{"formula": "hydroxylated (1̄11) face of monoclinic-phase ZrO₂ bearing 4.5 bridging OH groups per square nanometer", "case": "surface Zr atom (bonded to 8 O; 1.9 Å below the adsorbate-free surface's top heavy atom) beside intact adsorbed CF3COOH, adsorbed at an areal density of 0.75/nm²", "xc": "HSE06 ΔSCF on r²SCAN+rVV10 geometries", "remark": "its lab check passed, but had no case like this; its calibration, in a metal, may not carry over; at best metastable, as a reacted form is lower; a bond of the surface opens; less sure for a transition metal in a compound", "Zr 3d5/2 core-level binding energy (CLBE, from the surface's pre-adsorption vacuum level, aligned to one measured peak) [eV]": 186.32}